We ran DFT (r2SCAN) on the (001) surface of Ta2W [I4/mmm] (14.6 Å film) and found that its surface energy is 2.87 J/m2. When the (001) In2SnO5 surface [No. 63] (5.2 Å film) is calculated with DFT (PBEsol), the surface energy is 1.30 J/m2. When the (101) VWSn surface [No. 139] (12.5 Å film) is calculated with DFT (PBEsol), the surface energy is 2.24 J/m2. We ran r²SCAN+D3(BJ) on the (100) MgAg2Cu surface [No. 139] (10.0 Å film) and found that its surface energy is 1.45 J/m2. We ran hybrid DFT (HSE06) on the (010) Ba2GeO2S2 surface [No. 11] (12.2 Å film) and found that its surface energy is 0.42 J/m2. When the (001) surface of NiV2S4 [C2/m] (15.6 Å film) is calculated with hybrid DFT (HSE06) (remark: doubtful: it includes the strain energy of another functional's geometry), the surface energy is 1.96 J/m2. When the (100) CrCo3 surface [No. 139] (5.2 Å film) is calculated with DFT (PBEsol) (remark: doubtful), the surface energy is 3.53 J/m2. When the (010) ZrCoGa2 surface [No. 63] (9.4 Å film) is calculated with r²SCAN+rVV10, the surface energy is 2.03 J/m2. When the (100) CuHg2BS4 surface [No. 82] (10.9 Å film) is calculated with r²SCAN+rVV10, the surface energy is 0.79 J/m2. We ran HISS on the (11-20) surface of La5NS4 [R-3m] (7.9 Å film) (remark: doubtful: it includes the strain energy of another functional's geometry) and found that its surface energy is 1.07 J/m2. When the (110) Ti4CuZn surface [No. 123] (4.1 Å film) is calculated with DFT (r2SCAN), the surface energy is 2.00 J/m2. When the (010) surface of Sc2Te3 [Immm] (14.4 Å film) is calculated with DFT (PBEsol), the surface energy is 0.35 J/m2.